Simulation summary

rev-vdW-DF2 gives surface-bound CH₂C(CH₂)NCHC on silicon-terminated NiSi₂(111) a sum of net atomic Bader charges over the adsorbate of -2.33 e, a ΔΦ upon adsorption (1 adsorbate per 1.15 nm²) of -0.60 eV and an upper end of the adsorbate's harmonic vibrational spectrum of 3058 cm-1.
r2SCAN+rVV10 predicts that hexafluoroacetylacetone (enol) adsorbed on Ru(0001), with a full layer of H in fcc hollows (molecular adsorption, coverage 0.99 nm⁻²) has an adsorbate charge state from Bader charge analysis (net charge, electron gain negative) of -0.06 e and a work function change upon adsorption of -0.01 eV.
rev-vdW-DF2 gives SiH₃SiHSiH₃ on Si-terminated tetragonal MoSi₂(112) at an initial Si adatom coverage of 16.9 × 10¹⁴ cm⁻² (periodic surface cell of 1.24 square nanometres) (remark: the surface itself rearranges; the layer rearranges into a lower form than its reference; the layer has a lower arrangement that the search missed) a sum of net atomic Bader charges over the adsorbate of -0.01 e, an adsorption-induced work function change of -0.17 eV and an upper end of the adsorbate's harmonic vibrational spectrum of 2151 cm-1.
r2SCAN+rVV10 gives N2H4 adsorbed on β-Si3N4(0001) with 6.0 NH2 and 6.0 NH per nm² (coverage 0.67 per nm², intact) an adsorbate charge state from Bader charge analysis (net charge, electron gain negative) of -0.04 e and an E_vac(after adsorption) − E_vac(before adsorption) of 0.34 eV.
rev-vdW-DF2 predicts that Al(CH3)2 adsorbed on Al-terminated RuAl(100) precovered with 22.3 Ru per nm² (1.07 nm² cell) (remark: the program warned about an electronic state; an adsorbed state may be short-lived; the layer is metastable) has a sum of net atomic Bader charges over the adsorbate of 0.80 e, an adsorption-induced work function change of -0.63 eV and an upper end of the adsorbate's harmonic vibrational spectrum of 3014 cm-1.
r2SCAN+rVV10 gives adsorbed SiF₄ on bare Ir(111) (molecular adsorption, coverage 0.98 nm⁻²) an adsorbate charge state from Bader charge analysis (net charge, electron gain negative) of -0.05 e and a work function change upon adsorption of -0.13 eV.
rev-vdW-DF2 predicts that CCN adsorbed on Ru/Si-terminated CsCl-type RuSi(110) has a sum of net atomic Bader charges over the adsorbate of -1.20 e, a ΔΦ upon adsorption (1 adsorbate per 0.97 nm²) of 1.02 eV and an upper end of the adsorbate's harmonic vibrational spectrum of 2137 cm-1.
rev-vdW-DF2 predicts that CH3C(CH2)CH2 adsorbed on Al-terminated θ-CuAl2(001) has a sum of net atomic Bader charges over the adsorbate of -1.98 e, a ΔΦ upon adsorption (1 adsorbate per 1.46 nm²) of 0.08 eV and an upper end of the adsorbate's harmonic vibrational spectrum of 2972 cm-1.
rev-vdW-DF2 gives adsorbed cyclo-CCH(O)CH₂CH₂CCHCH₂CH on the (111) surface of rhodium a sum of net atomic Bader charges over the adsorbate of -0.71 e, a ΔΦ upon adsorption (1 adsorbate per 1.01 nm²) of -0.94 eV and an upper end of the adsorbate's harmonic vibrational spectrum of 2996 cm-1.
r2SCAN+rVV10 gives SiCl4 adsorbed on GaN(0001), with H on three in four of the top Ga atoms (coverage 0.95 per nm², intact) (remark: the slab has an unscreened polarization field; at best metastable, as a reacted form is lower in r2SCAN+rVV10; a bond of the surface opens) an adsorbate charge state from Bader charge analysis (net charge, electron gain negative) of 0.05 e and an E_vac(after adsorption) − E_vac(before adsorption) of -0.96 eV.
r2SCAN+rVV10 gives HCl adsorbed on hydroxylated MgO(111), with 13.1 bridging OH per nm² (molecular adsorption, coverage 1.09 nm⁻²) (remark: at best metastable, as a reacted form is lower in r2SCAN+rVV10) an adsorbate charge state from Bader charge analysis (net charge, electron gain negative) of 0.00 e and an E_vac(after adsorption) − E_vac(before adsorption) of -0.41 eV.
rev-vdW-DF2 predicts that the CHC(C)O adsorbate on Mo(321) has a sum of net atomic Bader charges over the adsorbate of -2.08 e, a ΔΦ upon adsorption (1 adsorbate per 1.11 nm²) of 0.13 eV and an upper end of the adsorbate's harmonic vibrational spectrum of 2929 cm-1.